Calculated properties

At the VASP (PBEsol, Makov-Payne) level, four-coordinate vacancy with Sc and Al neighbors in HfO2 (Δμ(O) = −2 eV) shows a trap depth E_t for the first electron of 0.595 eV, an E_rel (first electron) of 1.16 eV and an effective U of 0.200 eV.

At the VASP (PBEsol, Makov-Payne) level, Y2O3 containing an isolated tin atom at chemical potential Δμ(O) = −2 eV shows a trap depth E_t for the first electron of 1.04 eV, an E_rel (first electron) of 1.17 eV, an optical ionisation energy of the first captured electron of 2.21 eV, an effective U of -0.479 eV and a binding energy of 0.000 eV.

At the VASP (PBEsol, Makov-Payne) level, threefold vacancy in ZrO2 at Δμ(O) = −4 eV shows a trap depth E_t for the first electron of 1.06 eV, an E_rel (first electron) of 0.931 eV and a binding energy of 0.000 eV.